Calculated properties

crystal & case & theory & remark & Φ (with adsorbate) [eV] \\
\hline
clean (0001) surface of ruthenium & intact adsorbed CF2, at a coverage of 0.99/nm² & r2SCAN on r2SCAN+rVV10 geometries & - & 5.29 \\
Mo(110), with half a layer of O in threefold hollows (2×1) & intact adsorbed ZrCp(NMe2)3, coverage 0.89 per nm² & r2SCAN on r2SCAN+rVV10 geometries & at best metastable, as a reacted form is lower & 3.59 \\
clean (111) surface of iridium & intact adsorbed COS, at a coverage of 0.98/nm² & r2SCAN on r2SCAN+rVV10 geometries & at best metastable, as a reacted form is lower & 5.35 \\